Within GGA-PBEsol, hexagonal CdS (shear strain of +2.25% between the [0001] and [1-100] directions) is found to have a strain energy per atom of 0.593 meV per atom and a shear stress component of 0.338 GPa.
Within HISS, Ti6Nb2VZn3 (Cmmm) (+1.2% biaxial strain in the (001) plane) is found to have an electronic DOS in a window of about ±0.4 eV centered on the Fermi energy of 0.831 states/eV per atom, a strain energy per atom of 2.155 meV per atom and a mean in-plane stress (negative in compression) of 1.690 GPa.
Experimentally, unstrained ZnSiP2 (chalcopyrite, I-42d) has a band gap of 2.17 eV. chalcopyrite ZnSiP2 (ε_[100] = +1.6%, uniaxial) was studied in HSE06 hybrid DFT, where its calculated electronic band gap equals 1.96 eV.
BaAs (P-6m2, no. 187) was studied in SG4, where its formation energy from the elements equals -0.99 eV per atom.
Sr3SeTe2 (C2/m, no. 12) was studied in HSE03, where its calculated electronic band gap equals 2.33 eV.
Within GFN1-xTB (tight binding), WMo3Se8 (P-6m2, no. 187) (ε_[11-20] = +0.75%, uniaxial) (remark: doubtful: it relaxed to a cell whose proportions differ from the given one's by over 8%) is found to have a strain energy per atom of 0.444 meV per atom and a uniaxial tensile stress (negative in compression) of 0.959 GPa.
Li2SnO3 (Cmmm, no. 65) (ε_[100] = +2.4%, uniaxial) was studied in GLLB-SC, where its calculated electronic band gap equals 4.92 eV.
MnFe2 (Cmcm) was studied in r2SCAN meta-GGA (remark: without LO-TO splitting), where its ω_max(Γ) equals 319 cm⁻¹.
Within GGA-PBEsol, Mg4Pt3AuGa2 (C2) is found to have a lowest Γ-point phonon frequency excluding acoustic modes (imaginary reported as negative) of 49.94 cm⁻¹.
Within GGA-PBEsol, SrPt2Hg3 (P6/mmm, no. 191) (cell parameters taken from SrPt2Zn3) is found to have a lowest Γ-point phonon frequency excluding acoustic modes (imaginary reported as negative) of -53.33 cm⁻¹.
CGe2Pb4Si (I-42m, no. 121) was studied in HLE17, where its calculated electronic band gap equals 0.00 eV.
Within AM05, TiV2SiC4 (Pmm2) is found to have a formation energy from the elements of 0.09 eV per atom.
Rh7Co (Fm-3m, no. 225) was studied in MACE-MPA-0 (machine-learned potential) (remark: not the ground state), where its formation energy from the elements equals 0.03 eV per atom.
Within r2SCAN meta-GGA, CdHgSTe (Pm) is found to have an average bond length from S to its 4 closest atoms of 2.603 Å.
Hf2PtSe3STe2 (Cm, no. 8) ((001) plane strained biaxially by +2%) was studied in M05, where its calculated minimum direct band gap equals 1.938 eV.
Within rVV10, TlIn3H4Te4 (P1, no. 1) is found to have a calculated minimum direct band gap of 0.669 eV.
HfSn2SSe5 (P3m1, no. 156) was studied in DFT-LDA (remark: doubtful: it includes the strain energy of another functional's geometry), where its formation energy from the elements equals -0.71 eV per atom.
Cs2SeF2Cl4 (I4/mmm, no. 139) (ε_[110] = +0.75%, uniaxial) was studied in r2SCAN meta-GGA (remark: without LO-TO splitting), where its ω_max(Γ) equals 450 cm⁻¹.
Within HISS, CdCaTe2 (P4/mmm, no. 123) is found to have an atomic volume of 30.3 Å^3/atom.
Within TM, Ca2AsP7 (P1, no. 1) is found to have an effective mass of electrons of 0.68 m0.
CdGa4Sb4Se (R3m) was studied in HISS, where its effective mass of electrons equals 0.07 m0.
BaSiF6 (R-3m) (+1% uniaxial strain along [0001]) was studied in MS0, where its calculated electronic band gap equals 8.60 eV.
BaCaAu2Bi2 (P-3m1, no. 164) was studied in PET-MAD-S 1.6 (machine-learned potential), where its elastic modulus C44 equals 21.43 GPa, its Poisson's ratio νH in the Hill approximation equals 0.287, its speed of sound (longitudinal, polycrystalline) equals 2.915 km s⁻¹, its transverse wave speed cT in a polycrystalline solid equals 1.594 km s⁻¹ and its Debye temperature from elastic wave velocities equals 170.5 K.
TaBTe (R-3m) was studied in HSE06+D3(BJ) (remark: without LO-TO splitting), where its ω_max(Γ) equals 649 cm⁻¹.